Simulation summary

| Formula | Symmetry | System | Method | Remark | Result |
|---|---|---|---|---|---|
| monoclinic ZrO2 | P21/c | N on O's site next to Ti on Zr's site, charge +3, on the O site with 3 Zr at 2.05 to 2.16 Å | r2SCAN meta-GGA | such values missed their lab check, which had only other elements | initial-state Zr 3d binding-energy shift from the perfect crystal (one atom 2.9 Å from the defect's centre) 0.58 eV; initial-state Zr 3d binding-energy shift from the perfect crystal (one atom 3.0 Å from the defect's centre) 0.58 eV; initial-state Zr 3d binding-energy shift from the perfect crystal (one atom 3.3 Å from the defect's centre) 0.78 eV |
| HfZrO4 | Pc | C on O's site next to Ga on Hf's site, polar orthorhombic phase, Hf and Zr in alternate (001) planes, charge +3, on the O site with 2 Zr at 2.04 to 2.16 Å and 1 Hf at 2.13 Å | r2SCAN meta-GGA | such values missed their lab check, which had only other elements | initial-state Zr 3d binding-energy shift from the perfect crystal (one atom 3.2 Å from the defect's centre) 0.40 eV; initial-state Zr 3d binding-energy shift from the perfect crystal (one atom 3.3 Å from the defect's centre) 0.77 eV; initial-state Hf 4f binding-energy shift from the perfect crystal (one atom 3.8 Å from the defect's centre) 0.44 eV; initial-state Zr 3d binding-energy shift from the perfect crystal (one atom 3.9 Å from the defect's centre) 0.42 eV |